First-principles data

DFT (LDA) run on tetragonal Sc2AsPO8 (No. 119), neutral missing scandium atom (site 1 of 2), 36-atom cell finished: net spin moment of the cell = 2.976 μB, largest spin moment on one atom = 0.466 μB
DFT-r2SCAN run on melilite-type Ba2ZnGe2O7, aluminum substituting for germanium, 1 in 4 finished: net spin moment of the cell = 1 μB, largest spin moment on one atom = 0.187 μB